Calculated properties

crystal  symmetry  method  remark  average DOS within approximately ±0.2 eV of the Fermi level [states/eV per atom]
hexagonal indium phosphide In7P  No. 187  TPSS  doubtful  0.512